Task: estimate the r2SCAN+rVV10 result for the reaction Ga-O + HCl → Ga-Cl + H-O of one molecule with one Ga-O bond in amorphous-phase Ga2O3 (mean value for 3 representative bonds) (remark: this method missed its lab check on reaction energies; a learned potential made the glass; the search is unsure in glasses with a metal; at some sites the attacked bond doesn't fully break; at some sites it includes a lasting rearrangement of the glass).
Answer: reaction energy (from the free gas and the empty glass, negative if favourable) 0.58 eV

Q: What does rev-vdW-DF2 give for the cleavage of AlH(CH3)Cl* into Al(CH3)Cl* and H* on the Al/Cu-terminated (101) surface of θ-phase CuAl2 (remark: this method puts whole depositions too far uphill)?
A: The reaction energy (each species adsorbed separately) is -0.11 eV.

Q: What does RPBE//rev-vdW-DF2 give for Mo(NH3)Br_ads → MoBr_ads + NH3_ads on Mo2N(001) (β phase, Mo/N surface termination) (remark: this method puts whole depositions too far uphill; the program warned about an electronic state)?
A: The reaction energy (each species adsorbed separately) is -0.12 eV.

Q: What does r2SCAN+rVV10//rev-vdW-DF2 give for the reaction Hf(cyclo[CCHCHCHCH])(NH)Cl* → Hf(NH)Cl* + cyclo[CCHCHCHCH]* on Hf/N-terminated HfN(100) (remark: this method puts whole depositions too far uphill)?
A: The reaction energy (each species adsorbed separately) is 1.08 eV.